Calculated properties

When Ga1 Ru1 Sr2 (R3m) is calculated with GGA-PBEsol, the bulk modulus is 27 GPa.

We ran PET-OMat-S (machine-learned potential) on In2 Ni4 Sb2 Ti3 Zr1 (C2) and found that its bulk modulus is 112 GPa.

When Nb7 Rh6 (R-3m) is calculated with GGA-PBEsol, the bulk modulus is 242 GPa.

We ran LDA on Cr1 Rh1 Ti2 (P4/mmm) and found that its bulk modulus is 213 GPa.

We ran GGA-PBEsol on Cr1 Fe2 Pd8 (C2/m) (remark: not the ground state) and found that its bulk modulus is 185 GPa.

We ran MACE-MPA-0 (machine-learned potential) on Ge2 La1 Mn1 Ti1 (I-4m2) and found that its bulk modulus is 85 GPa.

We ran PET-OMat-S (machine-learned potential) on As3 Bi1 P1 Sc5 (Imm2) and found that its bulk modulus is 78 GPa.

When B1 In1 P2 (P3m1) is calculated with GGA-PBEsol, the bulk modulus is 88 GPa.

When MgRh2Zn2 (P4/mbm) is calculated with GGA-PBEsol, the bulk modulus is 148 GPa.

We ran PET-MAD-S 1.6 (machine-learned potential) on Pt7Au2 (P-31m) and found that its bulk modulus is 199 GPa.

When Al2 N6 Nb1 W3 (R3) is calculated with HSE, the bulk modulus is 273 GPa.

When Zr2Si2TeS (P4mm) is calculated with PET-OMat-S (machine-learned potential), the bulk modulus is 74 GPa.

We ran PET-OMat-S (machine-learned potential) on Cs2 Hg1 Sn1 Te4 (I-42m) and found that its bulk modulus is 13 GPa.

When Ag1 Co2 Cu3 (P3m1) is calculated with GGA-PBEsol, the bulk modulus is 171 GPa.

We ran GGA-PBEsol on Ti2TaNb3 (P-1) and found that its bulk modulus is 161 GPa.

When Be2 Li1 Na1 P2 (P-3m1) is calculated with MACE-MPA-0+D3(BJ) (machine-learned potential), the bulk modulus is 76 GPa.

We ran PET-OMat-S (machine-learned potential) on Pt2NiAg (R-3m) and found that its bulk modulus is 180 GPa.

When Ag3 F4 Li1 Pb4 Te4 (I-42m) is calculated with PET-MAD-S 1.6 (machine-learned potential), the bulk modulus is 49 GPa.

We ran HSE on Ga4 Ge2 La1 Rh1 (P4/mmm) and found that its bulk modulus is 93 GPa.

We ran SevenNet-0 (machine-learned potential) on Ca1 La2 O1 Rh1 S5 (P1) and found that its bulk modulus is 59 GPa.

When Hf5 Rh4 Ti1 (P4/mmm) is calculated with PET-OMat-S (machine-learned potential), the bulk modulus is 155 GPa.

We ran SevenNet-l3i5 (machine-learned potential) on Ge1 Mn16 Si1 (C2/m) and found that its bulk modulus is 185 GPa.

We ran PET-OMat-S (machine-learned potential) on Al1 Ga3 Mn4 Nb4 Ni4 (P-43m) and found that its bulk modulus is 184 GPa.

When Cd1 Pb3 Te4 (Cmmm) is calculated with PET-OMAD-S (machine-learned potential), the bulk modulus is 44 GPa.

When Mg3ZnS3Te (Pm) is calculated with PET-MAD-S 1.6 (machine-learned potential), the bulk modulus is 55 GPa.

We ran MACE-MPA-0 (machine-learned potential) on In4 Mn3 Ru1 Sn4 (P4) and found that its bulk modulus is 58 GPa.

We ran r²SCAN on RbLiCdTe2 (I-4m2) and found that its bulk modulus is 20 GPa.

When selenium (Pm-3m) is calculated with WC, the bulk modulus is 79 GPa. In experiments on Se (P3121), the bulk modulus is 8.3 GPa (298 K).

When Ag1 Al3 Ti2 (Cmmm) is calculated with EAM (force field) (remark: doubtful: it relaxed to a cell whose proportions differ from the given one's by over 8%), the bulk modulus is 70 GPa.

We ran MACE-MPA-0 (machine-learned potential) on La2 O5 Sn1 (Pbam) and found that its bulk modulus is 143 GPa.

We ran GGA-PBEsol on I5 In4 Rb1 (I4/m) and found that its bulk modulus is 16 GPa.

When Al2 Ga1 In1 Se6 (Cm) is calculated with rev-vdW-DF2, the bulk modulus is 34 GPa.